According to r²SCAN, an O atom (bonded to 4 In; 2.98 Å from the defect) at an O vacancy holding two H (charge +2; as one H on metal and a hydroxyl; the missing O was bonded to 3 In and 1 Ga; nearest metals In at 2.1 Å, In at 2.2 Å, Ga at 2.4 Å, In at 2.4 Å and Ga at 3.7 Å) in non-crystalline In–Ga–Zn oxide with [In]:[Ga]:[Zn] = 3:2:1 (remark: not checked against measurements; a learned potential made the glass; without the cell's charged background, about 0.2 eV higher per unit of positive charge; with the core hole its sign may differ) has an O 1s binding energy shift without final-state effects, relative to the O average in the defect-free film of 0.03 eV and an O 1s BE shift (initial state only, same atom, defective minus pristine) of 0.09 eV.

At the HSE06 level, Ni on Zr's site in monoclinic ZrO2 (space group P21/c) (charge +1, spin 1/2, about C1 symmetry, nucleus: Zr with 7 O at 2.04 to 2.42 Å, 2.42 Å from the atom with the most spin) (remark: not checked against measurements; a lower, rearranged state exists) shows a C_Q(⁹¹Zr) of -48.8 MHz and an asymmetry parameter of the electric-field-gradient (EFG) tensor of 0.48.

According to rev-vdW-DF2, an ordered monolayer of the aminosilane C10H12F5NSi (O-H* + R-SiMe2(NMe2) → O-SiMe2R* + HNMe2, R = pentafluorophenyl) on hydroxylated (0001) surface of α-quartz SiO2 (geminal silanols, 9.7 OH/nm²) (molecules packed at 2.44 per nm², 2 to a cell) has an average number of bonds formed with the substrate of 1 per molecule and an average adsorbate–substrate bond length d(Si–O) of 1.69 angstrom.

At the DD-PBE0 on HSE06 geometries level, the Lu_{Hf}-Ti_{Hf} associate in m-hafnia (charge +2, spin 3/2, about C1 symmetry, nucleus: O with 1 Ti at 2.12 Å and 2 Hf at 2.24 to 2.29 Å, with the most spin) shows an isotropic hyperfine parameter a for ¹⁷O of -15.2 MHz, an anisotropic ¹⁷O hyperfine coupling constant b (A∥ = a + 2b) of -40.9 MHz, a C_Q(¹⁷O) of -13.6 MHz and a spin density integrated over the atom's Voronoi cell of 0.827 electrons.